Formula  Symmetry  System  Method  Remark  Defect concentration n_d that lowers κ_L by 10% at room temperature [cm^-3]  Defect concentration n_d that lowers κ_L by 50% at room temperature [cm^-3]
c-boron nitride  -  copper dopant on a boron site, q = -1, 1 unpaired spin, without phonon-carrier scattering  HSE06 (partly with r2SCAN force constants) + T-matrix and Boltzmann transport  the same calculation in r2SCAN missed its lab check on dopants that give free carriers; the defect's scattering is probably a little low; leaves out scattering by the defect's spin or reorientation; rough, as its electronic state depends on the k-points; the force constants are rough  1.8e+18  2.9e+19
4H-silicon carbide  P6_3mc  substitutional sodium impurity at the carbon site (Na_C), 4H, h-site C, charge +2, 1 unpaired electron, Na relaxed away from the site like an interstitial beside a vacancy, without free-carrier scattering, averaged over crystal directions  r2SCAN + T-matrix and Boltzmann transport  this method missed its lab check on dopants that give free carriers; the defect's scattering is probably a little low; leaves out scattering by the defect's spin or reorientation; may not be converged in the phonon mesh  2.2e+18  3.8e+19
beta-silicon nitride  -  substitutional arsenic impurity at the silicon site (As_Si), As relaxed into a vacancy–As_i-like complex with q = -3, phonon–electron scattering omitted, directional avg.  r2SCAN + T-matrix and Boltzmann transport  this method missed its lab check on dopants that give free carriers; the defect's scattering is probably a little low; this method makes the pure crystal's conductivity far too high; a defect's relative effect may be much too large  2.3e+18  3e+19
ZnInGaO4  R3m  Pt on Ga's site, ordered model, charge -1, Pt relaxed off the site, no free-carrier scattering, averaged over directions  PBEsol (partly with r2SCAN force constants) + T-matrix and Boltzmann transport  the same calculation in r2SCAN missed its lab check on dopants that give free carriers; the defect's scattering is probably a little low; the real, disordered material conducts heat much less well  1.8e+19  3.8e+20